DFT results

Mg2SnS3 [Immm], neutral S vacancy (site 2 of 2), 30-atom cell, from the pure elements; SevenNet-l3i5 (machine-learned potential); formation energy 2.18 eV
AlGaAs2 [P4/mmm]; PET-OMAD-S (machine-learned potential); volume 18.3 Å³ per atom